Computed values

CdMgZnTe₃ in Cm, monoclinic by PBEsol => average distance from Mg to its 4 nearest neighbors 2.781 Å
Mg₂CuInSe₄ in Cm, monoclinic by r2SCAN => average distance from Mg to its 4 nearest neighbors 2.565 Å
Mg₄CdZnO₆ in Pm, monoclinic by HSE06 => average distance from Mg to its 4 nearest neighbors 1.977 Å, average distance from Cd to its 4 nearest neighbors 2.159 Å
MgCdGe₂P₃As in P1, triclinic by HSE06 => average distance from Mg to its 4 nearest neighbors 2.553 Å
Cd2Mg3ZnS6 in Cm by HSE06 => average distance from Mg to its 4 nearest neighbors 2.456 Å